Computed values

- InGaZnO₄ (amorphous, low density, 5.53 g/cm³), O atom (bonded to 2 Ga and 1 Zn; 3.42 Å from the defect) at interstitial H (charge -1; as a hydroxyl; nearest metals Ga at 2.3 Å, Zn at 2.6 Å, In at 2.8 Å, In at 2.8 Å and Zn at 2.9 Å): DFT (r2SCAN) (remark: not checked against measurements; a learned potential made the glass; it may ionize in a larger cell; metals trap two of the electrons, and in HSE06 such forms are almost never as stable as charge +1; includes a lasting rearrangement of the glass; without the cell's charged background, about 0.2 eV higher per unit of positive charge; with the core hole its sign may differ) O 1s BE shift (initial state only) vs. mean O BE of the defect-free film 0.43 eV, initial-state O 1s core-level binding energy shift relative to the same atom in the defect-free structure 0.20 eV